{"compound": "tetragonal Cs2CaSnBr6", "space_group": "P4/mmm, #123", "method": "HSE06@PBE", "theoretical direct gap E_g,dir [eV]": 1.804}